Computed values

Cl scission step SiCl2OC(CH3)(CHC(CH3)(O))* → SiClOC(CH3)(CHC(CH3)(O))* + Cl* on the Ni/Si termination of NiSi(111) by RPBE//rev-vdW-DF2 (remark: not checked against measurements; the surface itself rearranges) => ΔE_rxn (species adsorbed separately) -0.44 eV
F-covered NiAl(110) (1.1 F/nm² on the terrace), etch step *Al + *F → AlF(g) (the Al is an adatom, and takes F from the terrace), periodic surface cell, 0.92 nm² in area by r2SCAN+rVV10 (remark: not checked against measurements; another form of the site takes a further ligand with no barrier) => ΔE_rxn (to separated products) 1.20 eV, reaction energy excluding product desorption -1.51 eV
CH2C(CH)CH2O(a) → CH2C(C)CH2O(a) + H(a) on the Ru(10-15) facet by rev-vdW-DF2 (remark: not checked against measurements) => ΔE_rxn (species adsorbed separately) -0.72 eV
CH3NC(CH2)NCH2* → CH3NCCH2* + CH2N* over the Si-terminated (011) facet of RhSi (MnP-type structure, b < a < c) by RPBE//rev-vdW-DF2 (remark: not checked against measurements) => ΔE_rxn (species adsorbed separately) -0.46 eV
bare W(110), reaction Ta(NMe2)5 → Ta(NMe2)4* + NMe2* (Ta(NMe2)5 = pentakis(dimethylamido)tantalum) at a full inhibitor layer of bis(dimethylamino)dimethylsilane (bound by SiMe2(NMe2)2 → SiC4H12N* + C2H6N*; 1.3 per nm²), 1.48 nm² cell by r2SCAN+rVV10 (remark: not checked against measurements; a product has no bond to the surface, and might desorb; the inhibitors move aside, over an unknown barrier) => adsorbed-product state energy with respect to the isolated reactants 0.40 eV
MoOI4(a) → MoI4(a) + O(a) on the Mo(321) facet by RPBE//rev-vdW-DF2 (remark: this method puts whole depositions too far uphill) => ΔE_rxn (species adsorbed separately) -0.37 eV
surface decomposition of CH2C(CH2)NH* to CH2C(CH2)N* + H* on the Al termination of θ-CuAl2(001) by rev-vdW-DF2 (remark: not checked against measurements; the surface itself rearranges) => ΔE_rxn (species adsorbed separately) -0.04 eV
the reaction Ru(acac)3* → Ru(acac)2* + acac* on Ru/Si-terminated CsCl-type RuSi(110), acac: acetylacetonate by optB88-vdW//rev-vdW-DF2 (remark: this method puts whole depositions too far uphill) => ΔE_rxn (species adsorbed separately) -1.39 eV
a-SiO2 with an OH site density of 4.1 sites/nm², reaction O-H* + SiH3(nBu) → O-SiH2(nBu)* + H2 (SiH3(nBu) = butylsilane), 1.45 nm² of surface per supercell by HSE06-D3(BJ)//r2SCAN+rVV10 (remark: not checked against measurements; one patch of a glass that a learned potential made; the slab has a lower form) => adsorbed-product state energy with respect to the isolated reactants -1.40 eV, ΔE, separated reactants → separated products -1.35 eV, desorption energy E_des of the gas-phase product 0.05 eV
surface reaction NbH(ads) → Nb(ads) + H(ads) on Si-terminated NbSi2(10-12) by RPBE//rev-vdW-DF2 (remark: this method puts whole depositions too far uphill; the surface itself rearranges) => ΔE_rxn (species adsorbed separately) -0.18 eV
model native oxide of Cu: Cu2O(100), bridging OH coverage 5.6 per nm², reaction C4H10O3P* + H2O → BuPO3H2 + OH* at a full inhibitor layer of butylphosphonic acid (bound by BuPO3H2 + OH* → PC4H10O3* + H2O; 5.6 per nm²), 1.43 nm² of surface per supercell by r2SCAN+rVV10 (remark: this method missed its lab check on layers' densities and losses) => adsorbed-product state energy with respect to the isolated reactants 0.82 eV, ΔE, separated reactants → separated products 1.31 eV, desorption energy E_des of the gas-phase product 0.49 eV
conversion of NH3* + F* to NH2* + HF* on the Si termination of C49-TiSi2(021) (cell axes a < c < b) by r2SCAN+rVV10//rev-vdW-DF2 (remark: not checked against measurements) => ΔE_rxn (species adsorbed separately) 0.51 eV
Si(100)(2×1)-H, one H atop each dimer atom, etch step (*Si)2(*SiH)GeH + H(g) → (*Si)(*SiH)GeH2 + *Si• (H• breaking the Ge-Si back bond, from the Ge side; Ge in place of the reacting Si atom), periodic surface cell, 1.18 nm² in area by HSE06-D3(BJ)//r2SCAN+rVV10 (remark: not checked against measurements) => reaction energy from the separated reactants to the product -0.78 eV
reaction Rh(acac)2* + O* → Rh(acac)* + CH3C(O)2CHC(CH3)O* on Rh(111), acac: acetylacetonate by RPBE//rev-vdW-DF2 (remark: this method puts whole depositions too far uphill) => ΔE_rxn (species adsorbed separately) 0.95 eV
the reaction Ir(C2H5)Cl2* + H* → IrCl2* + C2H6* on Ir(111) by optB88-vdW//rev-vdW-DF2 (remark: this method puts whole depositions too far uphill; a bond is so stretched that an adsorbate may be little more than its pieces) => ΔE_rxn (species adsorbed separately) -0.11 eV
a-HfO2 with an OH site density of 6.7 sites/nm², reaction O-H* + Hf(NMe2)4 → O-Hf(NMe2)3* + HNMe2 (Hf(NMe2)4 = tetrakis(dimethylamido)hafnium) at a full inhibitor layer of methoxytrimethylsilane (bound by SiMe3(OMe) + H* → SiC3H9* + CH4O; 2.5 per nm²), less one molecule per cell,, 1.19 nm² of surface per supercell by HSE06-D3(BJ)//r2SCAN+rVV10 (remark: not checked against measurements; one patch of a glass that a learned potential made) => adsorbed-product state energy with respect to the isolated reactants -1.73 eV, ΔE, separated reactants → separated products -1.64 eV
AlF2* → AlF* + F* on the Al-terminated RuAl(100) surface by RPBE//rev-vdW-DF2 (remark: this method puts whole depositions too far uphill) => ΔE_rxn (species adsorbed separately) 0.26 eV
CH3I(a) → CH3(a) + I(a) on CoAl(110)-Al/Co by r2SCAN+rVV10//rev-vdW-DF2 (remark: not checked against measurements; the slab's lower magnetic state isn't used) => ΔE_rxn (species adsorbed separately) -1.85 eV
amorphous TiO2 with 4.1 OH per nm², carrying the product of O-H* + Ru(tmm)(CO)3 → O-Ru(CO)3(tmm·H)*, reaction Ru(CO)3(tmm·H)* + H2 → RuH(CO)3(tmm·H)* + H* (with that H on an atom that held the fragment, and then RuC7H8O3 leaves to the gas), 1.46 nm² cell by HSE06-D3(BJ)//r2SCAN+rVV10 (remark: not checked against measurements; one patch of a glass that a learned potential made) => adsorbed-product state energy with respect to the isolated reactants -0.56 eV, ΔE, separated reactants → separated products 0.52 eV, desorption energy E_des of the gas-phase product 1.08 eV
otherwise H-covered Si(001) with a (2×1) reconstruction, reaction Cl* + H* → HCl(g) (recombinative desorption) at neighbouring atoms of two dimers in one row (Si-Cl and Sn-H), slab model with a 2.36 nm² lateral cell by HSE06-D3(BJ)//r2SCAN+rVV10 with a CCSD(T) cluster correction (remark: not checked against measurements) => surface reaction energy excluding product desorption 2.27 eV
the reaction Si2* → 2 Si* on Al-terminated Al3Ti(110) by RPBE//rev-vdW-DF2 (remark: not checked against measurements) => ΔE_rxn (species adsorbed separately) -0.27 eV
Ni(C2H5)Cl* + H* -> NiCl* + C2H6* on Ni (111) by r2SCAN+rVV10//rev-vdW-DF2 (remark: this method puts whole depositions too far uphill) => ΔE_rxn (species adsorbed separately) 0.32 eV
Cu(111) with 1.1 F per nm² on its terrace, etch step *CuF + *F → CuF2(g) (the Cu is an adatom, and takes F from the terrace), 0.88 nm² cell by RPBE//r2SCAN+rVV10 (remark: not checked against measurements) => reaction energy excluding product desorption -0.44 eV
the reaction Ta((CH3)3CN)(N(CH3)2)2(NH2)* → Ta((CH3)3CN)(N(CH3)2)2(NH)* + H* on N-terminated ε-TaN(10-11) by RPBE//rev-vdW-DF2 (remark: this method puts whole depositions too far uphill) => ΔE_rxn (species adsorbed separately) -1.90 eV
a-Al2O3 with an OH site density of 7.2 sites/nm², reaction O-H* + Mo(NMe2)4 → O-Mo(NMe2)3* + HNMe2 (Mo(NMe2)4 = tetrakis(dimethylamido)molybdenum), 1.11 nm² of surface per supercell by ωB97M-V//r2SCAN+rVV10 (remark: not checked against measurements; one patch of a glass that a learned potential made; the slab has a lower form) => ΔE, separated reactants → separated products -0.85 eV, net reaction energy with reactants and products at infinite separation and the surface annealed -1.61 eV
bare AlAs(110) surface, reaction Ga(CH3)3(g) → Ga(CH3)2* + CH3* (dissociative adsorption; Ga(CH3)2 goes to the As atom and CH3 to the Al atom) at two bonded surface atoms (bare Al and bare As), slab model with a 1.36 nm² lateral cell by RPBE//r2SCAN+rVV10 (remark: not checked against measurements) => reaction energy relative to the separated reactants -0.42 eV
reaction ring-C6* → chain-C6* on Al/Rh-terminated RhAl(110), chain-C6: a chain of bare carbon atoms, ring-C6: a ring of bare carbon atoms by RPBE//rev-vdW-DF2 (remark: not checked against measurements) => ΔE_rxn (species adsorbed separately) -1.63 eV
the reaction Ti(CH3CH(CH3)O)4(NH2)* → Ti(CH3CH(CH3)OH)(CH3CH(CH3)O)3(NH)* on N/Ti-terminated TiN(100) by RPBE//rev-vdW-DF2 (remark: this method puts whole depositions too far uphill) => ΔE_rxn (species adsorbed separately) 1.19 eV